Q: What does HSE06 hybrid DFT give for Cr on Si's site in β-Si3N4 in P63/m (charge -2, spin 2, about Cs symmetry, nucleus: Cr with 4 N at 1.94 to 2.00 Å, part of the defect and with the most spin)?
A: The spin density integrated over the atom's Voronoi cell is 3.498 electrons, the integrated s spin density inside the atomic PAW sphere is 0.029 electrons, the local p-channel spin population (PAW-sphere projection) is 0.067 electrons and the Nd↑ − Nd↓ in the atom's PAW sphere is 3.337 electrons.